First-principles data

According to r²SCAN, trigonal Ir2CuB2 (#164) (slab: large) (remark: −1.44 eV on another face) has an E_ads of NH3 (r2SCAN) of -1.70 eV.
At the r²SCAN level, the (010) orthorhombic Ni3Te surface (#63) (slab: large) shows an E_ads of NH3 (r2SCAN) of -0.76 eV.